Simulation summary

compound; symmetry; functional; mass density [g/cc]; avg. NN distance r_NN [Å]; cell length a [Å]; length of lattice vector c [Å]; average distance from the Zr site to its 3 nearest neighbors [Å]
Zr2N; P42/mnm, no. 136; DFT (r2SCAN); 6.738; 2.270; 5.414; 3.304; 2.270